crystal & case & method & remark & isotropic ¹⁷O hyperfine coupling a [MHz] & axial ¹⁷O hyperfine coupling b (A∥ = a + 2b) [MHz] & quadrupole coupling eQVzz/h of ¹⁷O [MHz] & net spin on the atom (in its Voronoi cell) [electrons] \\
\hline
c-In$_{2}$O$_{3}$ & N–Si complex (N$_\text{O}$–Si$_\text{In}$), charge +1, spin 1/2, on the In site with 6 O at a mean 2.19 Å, about C1 symmetry, nucleus: O with 1 Si at 1.68 Å and 2 In at 2.44 to 2.45 Å, 2.86 Å from the atom with the most spin & DD-PBE0 on HSE06 geometries & this charge is never the stable one & -5.30 & -4.48 & -4.61 & 0.024 \\